DFT results

Formula	Symmetry	Method	Least direct gap by QSGW [eV]
Br4 Cs1 Nb1 S1	#5	QSGW	4.54